Computed values

Rh₂₁B₆Sn₂ (space group Fm3̄m)
functional: DFT (PBEsol)
DOS within ~0.4 eV of EF: 0.920 states/eV per atom